Computed values

When a neutral antimony-on-gallium antisite defect (site 2 of 3) in GaAlSb₂ (P3m1, trigonal) (36-atom cell, from the pure elements) is calculated with PBE+D3(BJ) (remark: doubtful: it includes the strain energy of another functional's geometry), the energy of formation is 1.7 eV.
We ran DFT (PBE) on a neutral silicon vacancy defect in γ-Ta₅Si₃ (32-atom cell, Ta-rich) and found that its energy of formation is 2.1 eV.
We ran DFT (PBE) on a neutral silicon-on-manganese antisite defect in LaMn₂Si₂ (I4/mmm, tetragonal) (25-atom cell, from the pure elements) and found that its energy of formation is 0.6 eV.
We ran r2SCAN meta-GGA on a neutral nitrogen vacancy defect in In₂GaAlN₄ (I-4, tetragonal) (32-atom cell, from the pure elements) and found that its energy of formation is 3.1 eV.
When a neutral cesium vacancy defect in CsAuBr₃ perovskite (I4/mmm, tetragonal) (30-atom cell, from the pure elements) is calculated with DFT-LDA, the energy of formation is 5.0 eV.
We ran MACE-MPA-0 (machine-learned potential) on a neutral germanium vacancy defect (next to 4 Si) in SnSi₃Ge₄ (Amm2, orthorhombic) (under -2% of biaxial strain in the (001) plane, 32-atom cell, from the pure elements) and found that its energy of formation is 2.5 eV.
We ran DFT (PBEsol) on a neutral zinc vacancy defect (site 1 of 4) in Hg₂Zn₄S₅Se (Cm, monoclinic) (36-atom cell, from the pure elements) and found that its energy of formation is 2.8 eV.
We ran r2SCAN meta-GGA on a neutral magnesium-on-zinc antisite defect in MgZnO₂ (R-3m, rhombohedral) (52-atom cell, from the pure elements) and found that its energy of formation is -2.9 eV.